Simulation summary

Calculations on a two-dimensional (2D) nanosheet of ordered Sn0.5Ge0.5S2 (+1% uniaxial strain in its plane, at right angles to a shortest lattice vector) with MS2 yield an ionization potential of 6.82 eV.